Computed values

## Ta-terminated θ-TaN(0001) surface, free of adsorbates, etch step CF4(g) → CF3 (on 3 Ta) + F (on 3 Ta) (CF4 breaking its C-F bond), 0.89 nm² supercell
r2SCAN+rVV10 results
remark: its electronic state is in doubt; the surface is metastable, as it has a lower form
zero-point vibrational energy correction to the adsorption energy before reaction: 0.01 eV
zero-point correction to ΔEr, infinitely separated reactants to product: -0.07 eV

## non-crystalline GeSe2, reaction Se-Se + H2S → Se-SH + H-Se of one molecule with one Se-Se bond, at one 2.34 Å bond picked for a low transition state and for a low product, with the attacked Se bonded to 1 Se and 1 Ge, and the leaving Se to 1 Se and 1 Ge at an angle of 101° to the bond
r2SCAN+rVV10 results
remark: a learned potential made the glass
theoretical Eg(Γ) before the molecule arrives: 1.25 eV
theoretical Eg (supercell, Γ, pre-reaction complex): 1.32 eV
theoretical band gap Eg of the simulation cell (Γ point, product): 1.31 eV

## lone S ad-atom on Ag(111)
DFT (PBEsol) results
remark: not checked against measurements
E_ads (vs. isolated atom, negative = bound): -4.021 eV

## Mo(110) with no preadsorbed species, band of the symmetric Mo-C stretch of C bonded to three Mo, O and W (mixed with the symmetric Mo-O stretch of O bonded to C and three Mo; the lower in wavenumber of 2 such; one mode per cell) at the reacting site after the step W(CO)6 → W(CO)5* + CO*, 1.1 nm² surface cell
r2SCAN+rVV10 results
remark: not checked against measurements; the product may have lower forms
out-of-plane IR intensity per cell: 0.0 km/mol

## a free-standing (010) film of 6 cation layers cut from polar orthorhombic (Pca21) HfO2, polar axis c, with 2 HCl taken up on each face per 26 Å² cell
one-shot HSE06 on r2SCAN+rVV10 orbitals and geometries results
remark: not checked against measurements; the bare film is only metastable
adsorption energy per HCl relative to the bare film (negative if favorable): -1.699 eV

## zircon-type HfSiO4, vacancy-mediated C diffusion on the O sublattice, path: the lowest for long-range travel along one line, charge -2
r2SCAN meta-GGA results
remark: a rival form or path lies close; not checked against measurements
volume of migration, defined as +∂Em/∂p: 7.2 Å3
slope of migration energy vs. tensile biaxial strain in the (001) plane: -49 meV/%
min. dE_m/dε over orientations (uniaxial stress ∥ [100], tensile ε > 0): -45 meV/%
maximum strain derivative of the migration barrier over orientations, uniaxial stress along [100] (tensile strain positive): -2 meV/%

## lone Rh ad-atom on Pd(100)
RPBE results
remark: the same calculation in r2SCAN+rVV10 missed its lab check on barriers; the slab's magnetism may be an artefact
Ea for hopping along the fast-diffusion direction: 0.926 eV
adatom–substrate atom exchange barrier: 0.613 eV

## freestanding (100)-oriented cubic fluorite CeO2 (Fm-3m) film 6 cation layers thick, exchange of one O for 2 Cl on both faces, 1 per face per 29 Å² cell
r2SCAN+rVV10 results
remark: not checked against measurements
average Bader charge per cation in cation layer 1 from each surface, both sides averaged: 2.29 e
average Bader charge per cation in cation layer 2 from each surface, both sides averaged: 2.38 e
average Bader charge per cation in cation layer 3 from each surface, both sides averaged: 2.38 e